Within PBEsol, Ca2AuP (calcium gold phosphide) (Fm-3m) is found to have a formation energy of -0.92 eV per atom. Within HSE06, CsRbLi2Br2Cl2 (Amm2) is found to have a density of 3.061 g/cm³, a mean distance to the nearest neighbour of 2.711 Å, a lattice constant a of 7.807 Å, a lattice constant b of 4.216 Å, a lattice constant c of 15.26 Å and a mean distance from Br to its 2 nearest neighbours of 2.531 Å. Ca3La3As2PS3 (Cm) was studied in LDA, where its volume equals 24.8 Å³ per atom. Fr2AgGaF6 (francium silver gallium fluoride) (Fm-3m) (ε_biax = +1.5% in the (111) plane, all other strains zero) was studied in PET-MAD-S 1.6 (machine-learned potential), where its energy relative to the unstrained cell equals 2.383 meV/atom and its mean in-plane stress, positive in tension equals 1.464 GPa.